Calculated properties

DFT-PBEsol predicts that Al-site Ti (TiAl) in Ru2Al3 (I4/mmm, no. 139) (Al (2a) site) (remark: not checked against measurements) has a formation energy relative to that of Ti's most stable site (extreme Ru-rich limit, where a native defect costs no energy) of 0.00 eV, a formation energy relative to that of Ti's most stable site (extreme Al-rich limit, where a native defect costs no energy) of 0.00 eV and a formation energy relative to that of Ti's most stable site (chemical potentials midway between their two extremes) of 0.00 eV. RPBE gives Co-site Ti (TiCo) in CoSi (P213, no. 198) (remark: not checked against measurements; it's magnetic in only some functionals) a formation energy relative to that of Ti's most stable site (extreme Co-rich limit, where a native defect costs no energy) of 3.18 eV, a formation energy relative to that of Ti's most stable site (extreme Si-rich limit, where a native defect costs no energy) of 0.00 eV and a formation energy relative to that of Ti's most stable site (chemical potentials midway between their two extremes) of 1.46 eV.